DFT results

Compound	Symmetry	Theory	Remark	Result
ZrOF2	Pca21	r²SCAN+rVV10	elastically unstable	elastic stiffness C44 -4.2 GPa; elastic stiffness C55 82.7 GPa; elastic stiffness C66 -8.6 GPa
IrMgY	Pnma, #62	r2SCAN meta-GGA	-	elastic stiffness C44 49.2 GPa; elastic stiffness C55 37.7 GPa; elastic stiffness C66 46.6 GPa
B1 AlN	-	r2SCAN meta-GGA	-	elastic stiffness C11 468 GPa; elastic stiffness C12 181 GPa; elastic stiffness C44 339 GPa
La10Si8O3	P6/mmm, #191	r2SCAN meta-GGA	-	elastic stiffness C11 134 GPa; elastic stiffness C12 49.2 GPa; elastic stiffness C13 52.4 GPa; elastic stiffness C33 194 GPa; elastic stiffness C44 55.3 GPa
Ta2Nb4Mo	P-1	r2SCAN meta-GGA	-	elastic stiffness C44 36.9 GPa; elastic stiffness C55 55.6 GPa; elastic stiffness C66 54.5 GPa; elastic stiffness C14 -3.0 GPa; elastic stiffness C15 -2.2 GPa; elastic stiffness C16 1.3 GPa
Al8Zn2Ni3	Cmmm, #65	r2SCAN meta-GGA	-	elastic stiffness C44 85.1 GPa; elastic stiffness C55 53.0 GPa; elastic stiffness C66 82.6 GPa
TaInZn2N4	Pmn2_1, #31	r2SCAN meta-GGA	-	elastic stiffness C11 258 GPa; elastic stiffness C12 123 GPa; elastic stiffness C13 112 GPa; elastic stiffness C22 233 GPa; elastic stiffness C23 104 GPa; elastic stiffness C33 248 GPa
Rh4NiSi2	R-3m, #166	r2SCAN meta-GGA	-	elastic stiffness C11 356 GPa; elastic stiffness C12 178 GPa; elastic stiffness C13 159 GPa; elastic stiffness C33 363 GPa; elastic stiffness C44 102 GPa; elastic stiffness C14 9.6 GPa
LaSiP3	P2_1/c, #14	r2SCAN meta-GGA	-	elastic stiffness C44 32.1 GPa; elastic stiffness C55 50.9 GPa; elastic stiffness C66 40.9 GPa; elastic stiffness C15 -2.2 GPa; elastic stiffness C25 1.0 GPa; elastic stiffness C35 -3.5 GPa
ZnNi3La2	Fmmm, #69	r2SCAN meta-GGA	-	elastic stiffness C44 7.0 GPa; elastic stiffness C55 11.4 GPa; elastic stiffness C66 12.3 GPa
Zn(H2PO4)2·2H2O	P2_1/c, #14	r²SCAN+rVV10	-	elastic stiffness C46 1.0 GPa
Al8Ga2Pd3	Cmmm, #65	r2SCAN meta-GGA	-	elastic stiffness C11 166 GPa; elastic stiffness C12 87.5 GPa; elastic stiffness C13 69.4 GPa; elastic stiffness C22 115 GPa; elastic stiffness C23 97.0 GPa; elastic stiffness C33 155 GPa
CsAsF4	P21	r2SCAN meta-GGA	-	elastic stiffness C46 -0.7 GPa
Fe2P2O7·2H2O	P2_1/c, #14	r²SCAN+U	-	elastic stiffness C46 -8.7 GPa
Au2SCl2	P-1, #2	r²SCAN+rVV10	-	elastic stiffness C24 4.6 GPa; elastic stiffness C25 -2.3 GPa; elastic stiffness C26 -3.8 GPa; elastic stiffness C34 -2.9 GPa; elastic stiffness C35 5.3 GPa; elastic stiffness C36 -1.8 GPa
Y5Rh	C2/m	r2SCAN meta-GGA	-	elastic stiffness C44 24.5 GPa; elastic stiffness C55 25.1 GPa; elastic stiffness C66 28.1 GPa; elastic stiffness C15 -0.3 GPa; elastic stiffness C25 -6.2 GPa; elastic stiffness C35 4.0 GPa
ScSe2S	Cmcm, #63	r²SCAN+rVV10	-	elastic stiffness C11 166 GPa; elastic stiffness C12 10.7 GPa; elastic stiffness C13 99.4 GPa; elastic stiffness C22 76.3 GPa; elastic stiffness C23 10.6 GPa; elastic stiffness C33 166 GPa
TaZr3Se8	R-3m, #166	r²SCAN+rVV10	-	elastic stiffness C11 121 GPa; elastic stiffness C12 27.6 GPa; elastic stiffness C13 11.0 GPa; elastic stiffness C33 40.2 GPa; elastic stiffness C44 6.4 GPa; elastic stiffness C14 0.7 GPa
MgSrF4	P2_1/c, #14	r2SCAN meta-GGA	elastically unstable	elastic stiffness C11 101 GPa; elastic stiffness C12 40.0 GPa; elastic stiffness C13 44.9 GPa; elastic stiffness C22 128 GPa; elastic stiffness C23 70.8 GPa; elastic stiffness C33 138 GPa
Pd5Sr6O15	C2, #5	r2SCAN meta-GGA	-	elastic stiffness C11 185 GPa; elastic stiffness C12 58.7 GPa; elastic stiffness C13 92.8 GPa; elastic stiffness C22 140 GPa; elastic stiffness C23 71.2 GPa; elastic stiffness C33 135 GPa
C20H28CoNa2O26	P-1, #2	r²SCAN+U+rVV10	-	elastic stiffness C44 11.3 GPa; elastic stiffness C55 2.7 GPa; elastic stiffness C66 11.6 GPa; elastic stiffness C14 0.4 GPa; elastic stiffness C15 -0.2 GPa; elastic stiffness C16 0.8 GPa
FeMgY3	C2/m, #12	r2SCAN meta-GGA	-	elastic stiffness C46 -5.0 GPa
Pt2Zr2Mg3	R-3m, #166	r2SCAN meta-GGA	-	elastic stiffness C11 163 GPa; elastic stiffness C12 87.6 GPa; elastic stiffness C13 64.4 GPa; elastic stiffness C33 146 GPa; elastic stiffness C44 34.8 GPa; elastic stiffness C14 11.3 GPa
SmSI	R-3m, #166	r²SCAN+rVV10	-	elastic stiffness C11 54.6 GPa; elastic stiffness C12 30.9 GPa; elastic stiffness C13 14.0 GPa; elastic stiffness C33 28.2 GPa; elastic stiffness C44 9.5 GPa; elastic stiffness C14 0.2 GPa